{"compound": "AcK2SbTe4", "space_group": "#10", "method": "r2SCAN+rVV10 shifted to the HSE06 gap", "long-wavelength limit of the optical refractive index n∞": 2.91, "high-frequency relative permittivity": 8.49, "RI at 589 nm": 3.78, "double refraction at long wavelengths": 0.350, "birefringence at 589 nm": 0.990, "direct optical absorption onset E_onset at 1 μm⁻¹ [eV]": 2.02}
{"compound": "Na3NiO8Pd3", "space_group": "#12", "method": "r2SCAN+U shifted to the HSE06 gap", "long-wavelength limit of the optical refractive index n∞": 2.46, "high-frequency relative permittivity": 6.03, "RI at 589 nm": 2.81, "double refraction at long wavelengths": 0.482, "birefringence at 589 nm": 0.838, "direct optical absorption onset E_onset at 1 μm⁻¹ [eV]": 2.12}
{"compound": "ClCsK2O", "space_group": "#123", "method": "r2SCAN+rVV10 shifted to the HSE06 gap", "long-wavelength limit of the optical refractive index n∞": 1.64, "high-frequency relative permittivity": 2.68, "RI at 589 nm": 1.69, "double refraction at long wavelengths": 0.061, "birefringence at 589 nm": 0.012, "direct optical absorption onset E_onset at 1 μm⁻¹ [eV]": 2.17}
{"compound": "BiHRb2Zn", "space_group": "#11", "method": "r2SCAN+rVV10 shifted to the HSE06 gap", "long-wavelength limit of the optical refractive index n∞": 2.59, "high-frequency relative permittivity": 6.71, "RI at 589 nm": 3.33, "double refraction at long wavelengths": 0.795, "birefringence at 589 nm": 1.346, "direct optical absorption onset E_onset at 1 μm⁻¹ [eV]": 1.72}
{"compound": "Br2I2Pa", "space_group": "#55", "method": "r2SCAN+rVV10 shifted to the HSE06 gap", "long-wavelength limit of the optical refractive index n∞": 2.18, "high-frequency relative permittivity": 4.76, "RI at 589 nm": 2.74, "double refraction at long wavelengths": 0.635, "birefringence at 589 nm": 1.808, "direct optical absorption onset E_onset at 1 μm⁻¹ [eV]": 2.34}
{"compound": "Br2Cl4OsRb2", "space_group": "#69", "method": "r2SCAN+rVV10 shifted to the HSE06 gap", "long-wavelength limit of the optical refractive index n∞": 1.96, "high-frequency relative permittivity": 3.84, "RI at 589 nm": 2.10, "double refraction at long wavelengths": 0.111, "birefringence at 589 nm": 0.218, "direct optical absorption onset E_onset at 1 μm⁻¹ [eV]": 2.68}
{"compound": "AuF2", "space_group": "I4/mcm", "method": "r2SCAN shifted to the HSE06 gap", "long-wavelength limit of the optical refractive index n∞": 2.25, "high-frequency relative permittivity": 5.06, "RI at 589 nm": 3.10, "double refraction at long wavelengths": 0.302, "birefringence at 589 nm": 0.579, "direct optical absorption onset E_onset at 1 μm⁻¹ [eV]": 2.03}
{"compound": "AgGaSe4Si", "space_group": "#82", "method": "r2SCAN+rVV10 shifted to the HSE06 gap", "long-wavelength limit of the optical refractive index n∞": 2.57, "high-frequency relative permittivity": 6.58, "RI at 589 nm": 2.76, "double refraction at long wavelengths": 0.061, "birefringence at 589 nm": 0.061, "Abbe coefficient": 10}